DFT results

We ran RPBE on diamond cubic silicon (remark: doubtful: it includes the strain energy of another functional's geometry) and found that its energy relative to the lonsdaleite structure is -12.29 meV/atom.
When BC8 germanium is calculated with MACE-MPA-0 (machine-learned potential), the energy relative to the lonsdaleite structure is 123.1 meV/atom.